We ran r²SCAN on a Ga atom (bonded to 4 O; 3.89 Å from the defect) (the higher in coupling of 2 such) at an O vacancy holding one H (charge +1; as H on metal; the missing O was bonded to 1 In and 2 Zn; nearest metals Zn at 1.9 Å, Zn at 1.9 Å, In at 2.8 Å, Ga at 3.2 Å and Ga at 3.4 Å) in a-InGaZnO (In:Ga:Zn = 1:1:2) (remark: such values missed their lab check; a learned potential made the glass) and found that its nuclear quadrupole coupling constant C_Q of ⁷¹Ga is 28.4 MHz and its asymmetry parameter of the nuclear quadrupole interaction is 0.48.
We ran HSE06 on r²SCAN geometries on a Ga atom (bonded to 4 O; 2.89 Å from the defect) at interstitial H (charge -1; as a hydroxyl; nearest metals Zn at 2.2 Å, Zn at 2.4 Å, Zn at 2.4 Å, Zn at 2.4 Å and Zn at 2.7 Å) in amorphous oxide of Ga and Zn in the atomic ratio 1:2 (remark: such values missed their lab check; a learned potential made the glass; metals trap two of the electrons, and in HSE06 such forms are almost never as stable as charge +1; includes a lasting rearrangement of the glass) and found that its nuclear quadrupole coupling constant C_Q of ⁷¹Ga is 16.3 MHz.
We ran r²SCAN on a Ga atom (with a share of the trapped electrons; neighbours O at 1.90, 1.91, 1.94 and 2.24 Å; nearest metal Ga at 2.76 Å; 1.72 Å from the defect) at an O vacancy with one H 2.4 Å away (charge -1; as H on metal; the missing O was bonded to 3 Ga; the metals nearest to the vacant site are Ga at 1.5 Å, Ga at 1.7 Å, Ga at 2.1 Å, Ga at 3.1 Å and Zn at 3.4 Å) in amorphous oxide of Ga and Zn in the atomic ratio 5:1 (remark: such values missed their lab check; a learned potential made the glass; metals trap two of the electrons; the sign means little, as η is near 1) and found that its nuclear quadrupole coupling constant C_Q of ⁷¹Ga is -18.2 MHz and its asymmetry parameter of the nuclear quadrupole interaction is 0.97.
When a Ga atom (bonded to 4 O at 1.79 to 1.91 Å) (the lower in coupling of 2 such) in amorphous oxide of Ga and Zn in the atomic ratio 2:1 (quenched structure 7, no defects) is calculated with r²SCAN (remark: such values missed their lab check; a learned potential made the glass), the nuclear quadrupole coupling constant C_Q of ⁷¹Ga is -18.1 MHz and the asymmetry parameter of the nuclear quadrupole interaction is 0.15.
We ran r²SCAN on a Ga atom (bonded to 6 O; to 5 O without the defect; 4.00 Å from the defect) at an O vacancy holding two H (charge 0; as two H on metals; the missing O was bonded to 3 Ga; nearest metals Ga at 1.6 Å, Ga at 2.1 Å, Ga at 2.4 Å, In at 3.3 Å and Ga at 3.4 Å) in amorphous In-Ga oxide (In:Ga = 1:1) (remark: such values missed their lab check; a learned potential made the glass; includes a lasting rearrangement of the glass) and found that its nuclear quadrupole coupling constant C_Q of ⁷¹Ga is -25.4 MHz and its asymmetry parameter of the nuclear quadrupole interaction is 0.24.
We ran HSE06 on r²SCAN geometries on a Ga atom (bonded to 5 O; 3.47 Å from the defect) at an O vacancy holding two H (charge 0; as two H on metals; the missing O was bonded to 1 In, 1 Ga and 1 Zn; nearest metals Ga at 1.7 Å, Zn at 2.1 Å, In at 2.3 Å, Ga at 3.3 Å and Ga at 3.7 Å) in a-InGaZnO (In:Ga:Zn = 1:4:1) (remark: such values missed their lab check; a learned potential made the glass) and found that its nuclear quadrupole coupling constant C_Q of ⁷¹Ga is 24.2 MHz.
When a Ga atom (bonded to 5 O; 3.53 Å from the defect) at interstitial H (charge -1; as H on metal; nearest metals Ga at 1.7 Å, Ga at 1.9 Å, Ga at 2.8 Å, Ga at 3.2 Å and Ga at 3.3 Å) in non-crystalline Ga2O3 is calculated with LAK on r²SCAN geometries (remark: such values missed their lab check; a learned potential made the glass; usually not the lowest form at this charge), the nuclear quadrupole coupling constant C_Q of ⁷¹Ga is -25.9 MHz.
We ran LAK on r²SCAN geometries on a Ga atom (neighbours O at 1.79, 1.83 and 1.87 Å; H at 1.64 Å; nearest metal Ga at 3.04 Å; 1.64 Å from the defect) at an O vacancy holding one H (charge +1; as H on metal; the missing O was bonded to 1 In and 2 Ga; nearest metals Ga at 1.7 Å, Ga at 1.8 Å, In at 2.6 Å, Ga at 3.3 Å and In at 3.7 Å) in amorphous oxide of In and Ga in the atomic ratio 1:5 (remark: such values missed their lab check; a learned potential made the glass; the sign means little, as η is near 1) and found that its nuclear quadrupole coupling constant C_Q of ⁷¹Ga is -11.5 MHz and its asymmetry parameter of the nuclear quadrupole interaction is 0.97.
When a Ga atom (bonded to 4 O; 3.49 Å from the defect) at an O vacancy with one H 2.3 Å away (charge -1; as H on metal; the missing O was bonded to 2 In and 1 Zn; the metals nearest to the vacant site are In at 1.6 Å, In at 1.8 Å, Zn at 2.3 Å, Zn at 2.8 Å and Zn at 3.3 Å) in a-InGaZnO (In:Ga:Zn = 2:1:2) is calculated with r²SCAN (remark: such values missed their lab check; a learned potential made the glass; metals trap two of the electrons, and in HSE06 such forms are almost never as stable as charge +1), the nuclear quadrupole coupling constant C_Q of ⁷¹Ga is 16.8 MHz and the asymmetry parameter of the nuclear quadrupole interaction is 0.26.
We ran LAK on r²SCAN geometries on a Ga atom (with a share of the trapped electrons; neighbours O at 1.88, 1.89, 2.12 and 2.14 Å; nearest metal In at 2.71 Å; 1.95 Å from the defect) at an O vacancy (charge 0; the missing O was bonded to 2 In and 2 Ga; nearest metals In at 1.9 Å, Ga at 1.9 Å, Ga at 2.4 Å, In at 2.4 Å and In at 3.6 Å) in a-InGaZnO (In:Ga:Zn = 2:3:1) (remark: such values missed their lab check; a learned potential made the glass) and found that its nuclear quadrupole coupling constant C_Q of ⁷¹Ga is -19.8 MHz and its asymmetry parameter of the nuclear quadrupole interaction is 0.71.
When a Ga atom (bonded to 4 O at 1.85 to 1.89 Å) in amorphous oxide of Ga and Zn in the atomic ratio 1:1 (quenched structure 8, no defects) is calculated with HSE06 on r²SCAN geometries (remark: such values missed their lab check; a learned potential made the glass), the nuclear quadrupole coupling constant C_Q of ⁷¹Ga is 8.9 MHz.
When a Ga atom (bonded to 4 O; 3.75 Å from the defect) (the higher in coupling of 2 such) at an O vacancy holding one H (charge -1; as H on metal; the missing O was bonded to 2 In and 1 Ga; nearest metals In at 2.0 Å, In at 2.1 Å, Ga at 2.1 Å, Zn at 2.7 Å and Zn at 3.2 Å) in amorphous In-Ga-Zn oxide (In:Ga:Zn = 2:1:1) is calculated with HSE06 on r²SCAN geometries (remark: such values missed their lab check; a learned potential made the glass; it may ionize in a larger cell; metals trap two of the electrons, and in HSE06 such forms are almost never as stable as charge +1), the nuclear quadrupole coupling constant C_Q of ⁷¹Ga is 23.4 MHz.